* amorphous In-Ga-Zn oxide (In:Ga:Zn = 2:1:1), O atom (bonded to 2 In and 1 Ga; to 2 In, 1 Ga and 1 Zn without the defect; 3.84 Å from the defect) at interstitial H (charge +1; as a hydroxyl; nearest metals In at 2.6 Å, Ga at 2.6 Å, In at 2.6 Å, Ga at 2.6 Å and In at 2.9 Å): HSE06 on r²SCAN geometries (remark: such values missed their lab check; a learned potential made the glass; includes a lasting rearrangement of the glass) ¹⁷O quadrupolar coupling constant C_Q 5.84 MHz
* Ru4Al3B2 (P4/mmm), r2SCAN-optimized geometry: LAK average Fermi velocity 5.10 ×10⁵ m/s
* atomic N adsorbed on TiN(111), with a full layer of NH in the places of the next N, 1.08 adsorbates per nm²: r²SCAN+rVV10 (remark: an idealized termination; a bond of the surface opens) net atoms-in-molecules (Bader) charge on the adsorbate -0.99 e, change in work function on adsorption (ΔΦ) 0.49 eV, size of the Hirshfeld-partitioned spin moment on the adsorbed species 0.00 μ_B
* surface reaction HCOO_ads → HCO_ads + O_ads on single-crystal Ir(111): optB88-vdW//rev-vdW-DF2 (remark: the same calculation in rev-vdW-DF2 missed its lab check) barrier height from the adsorbed reactant to the transition state 1.47 eV
* gas-phase ion-pair formation e⁻ + AlH(iPr) → AlH⁻ + iPr⁺ + e⁻: PBE0-D3(BJ)//ωB97X-D3(BJ) (remark: not checked against measurements) thermochemical reaction threshold ΔE(0 K) 8.63 eV
* H2O + Si(OH)2(CH2SiH3)2 reaction yielding SiH3(CH3) + Si(OH)3(CH2SiH3) in water, 1 M undissociated species in pure water, implicit solvent only: LC-ωPBE-D3(BJ)/SMD//B3LYP-D4 (remark: checked against only a few measurements) ΔG_rxn at 25 °C -90.5 kJ/mol
* B2(ads) → 2 B(ads) on mixed-terminated (Al/Rh) RhAl(110): optB88-vdW//rev-vdW-DF2 (remark: the same calculation in rev-vdW-DF2 missed its lab check; the barrier may be too low, as DFT didn't follow the whole path) barrier height from the adsorbed reactant to the transition state 0.85 eV
* amorphous phase of Al2SiO5, reaction Al-O + H2O → Al-OH + H-O of one molecule with one Al-O bond, at one 1.7 Å bond picked for a low transition state and for a low product, with the attacked Al bonded to 4 O, and the leaving O to 2 Al at an angle of 126° to the bond, before the molecule comes: r²SCAN+rVV10 (remark: a learned potential made the glass) Bader charge on Al at the site of attack 2.48 e, q_Bader(leaving O) -1.62 e
* the gas-phase ligand exchange NbCl5 + Al(N(CH3)2)3 → Nb(N(CH3)2)Cl4 + Al(N(CH3)2)2Cl: collision theory for hard spheres 5 Å across (remark: not checked against measurements; no saddle was found, and the real rate may be far lower; one step's saddle wasn't found in DFT) upper bound on log10 k_HPL at 100 °C (k in cm³/molecule/s) -9.7, upper bound on log10 k_HPL at 200 °C (k in cm³/molecule/s) -9.6, upper bound on log10 k_HPL at 300 °C (k in cm³/molecule/s) -9.6, upper bound on log10 k_HPL at 400 °C (k in cm³/molecule/s) -9.5
* quartz (SiO2) (P3221), Mg(Si)–V(O) center, charge -1, spin 1/2, about C1 symmetry, nucleus: O with 2 Si at 1.61 to 1.62 Å, 1.62 Å from the atom with the most spin: PBEsol on HSE06 geometries ¹⁷O A_iso -42.5 MHz, axial component of the ¹⁷O hyperfine tensor, (A∥ − A_iso)/2 -12.6 MHz, ¹⁷O quadrupole coupling constant -4.90 MHz, integrated spin magnetization in the atom's Voronoi volume 0.078 electrons
* gadolinium-doped Hf0.5Zr0.5O2 in the polar Pca2_1 phase, Gd on 6.25% of cation sites with compensating V_O on 1.56% of O sites, (001) film, equibiaxial strain +1%, one SQS realization, cell contents Hf15Zr15Gd2O63: PBEsol (remark: not checked against measurements) a-axis lattice constant 5.312 Å, unit-cell dimension along the b axis 5.103 Å, lattice parameter c 5.056 Å
* wz-AlN with a cation-site Er concentration of 25%, fully relaxed, single Al36Er12N48 SQS: LDA (remark: the same calculation in r2SCAN+rVV10 missed its lab check) high-frequency relative permittivity ε∞ perpendicular to c 5.31, ε∞ (E ∥ c) 5.45
* α-Al2O3 (R-3c), N on O's site next to Si on Al's site, charge 0, C1 symmetry: PBEsol at r²SCAN's lattice Si–N bond length at the defect 1.727 Å
* N(CH3)3_ads → CH3N(CH2)CH3_ads + H_ads on aluminum-terminated Al3Ta(110): optB88-vdW//rev-vdW-DF2 (remark: the same calculation in rev-vdW-DF2 missed its lab check) barrier height from the adsorbed reactant to the transition state 1.57 eV, Ea,app (from the gas-phase reactant) 0.43 eV
* (Ca, Ti)-codoped w-GaN with Ca on 4.17% and Ti on 4.17% of cation sites, fully relaxed, single Ga44Ca2Ti2N48 SQS: LDA (remark: not checked against measurements) clamped static relative permittivity perpendicular to the c axis 10.27, static dielectric constant parallel to c at constant strain, ε∥^S 11.48
* initially bare amorphous InGaZnO4, after adsorbing 1.7 HCl per nm², 1.16 nm² cell: r²SCAN+rVV10 (remark: a rebuilt layer, which a real surface needn't reach; one patch of a glass that a learned potential made) number of broken back bonds per cell 1